An In atom (with a share of the trapped electrons; neighbours O at 2.15, 2.17, 2.18 and 2.52 Å; nearest metal In at 2.77 Å; 2.07 Å from the defect) at an O vacancy holding one H (charge -1; as H on metal; the missing O was bonded to 2 In and 1 Ga; nearest metals In at 1.4 Å, In at 2.1 Å, Ga at 2.7 Å, Ga at 3.2 Å and Zn at 3.2 Å) in amorphous InGaZnO4 of low density (5.53 g/cm³) was studied in DFT (r2SCAN) (remark: such values missed their lab check, which had only other elements; a learned potential made the glass; it may ionize in a larger cell; metals trap two of the electrons, and in HSE06 such forms are almost never as stable as charge +1), where its ¹¹⁵In NMR quadrupolar coupling parameter C_Q equals -316 MHz and its electric field gradient asymmetry parameter equals 0.48.